First-principles data

r2SCAN ΔSCF predicts that a Hf atom (bonded to 6 O at 2.06 to 2.36 Å and 1 N at 2.51 Å; 2.6 Å from the defect's centre; 2.9 Å into the amorphous HfO2 from the electrode's outer plane) at H on O's site (1.9 Å into the amorphous HfO2 from the electrode's outer plane) in a stack of amorphous HfO2 between TaN(001) electrodes with 4.8 more O per nm² (remark: atoms' shifts narrowly missed their lab check; one small model of the interface; the stack has a lower, rebuilt form; includes a wider rearrangement of the stack; atoms move off their sites; the oxide's binding energies are probably too high) has a Hf 4f binding-energy shift from gaseous HfF4 (Fermi-level reference for the solid, vacuum-level reference for the gas) of -8.13 eV.